Computed values

SiO₂(110) (I4̄2d) with a NiGe(001) overlayer was studied in r2SCAN+rVV10, where its shortest distance across equals 1.81 Å.
Within r2SCAN+rVV10, TiN(001) on Sr-ended SrZrO3(010) (orthorhombic perovskite structure) (remark: this method failed a lab check: a work of adhesion's change between two substrates) is found to have a work of separation of 0.96 J/m², a work of adhesion (at most twice the metal's surface energy) of 0.96 J/m² and a contact angle of 117 degrees.